Computed values

Q: What does MACE-MPA-0 (machine-learned potential) give for Zn2TaN3 [Cmc21]?
A: The E$_f$ is -0.53 eV/atom.

Q: What does PET-MAD-S 1.6 (machine-learned potential) give for Pd7Ag6 [R-3m]?
A: The E$_f$ is 0.03 eV/atom.